Simulation summary

We ran HSE06 on Cu substituting for Al (next to 6 Al and 6 Co) in Co2Al5 (P63/mmc) (1 in 20) and found that its mean density of states in a window of roughly ±0.4 eV centred on E_F is 0.286 states/eV per atom.
When Co3Ru3WTi (P-4m2) is calculated with HSEsol, the mean density of states in a window of roughly ±0.4 eV centred on E_F is 0.653 states/eV per atom.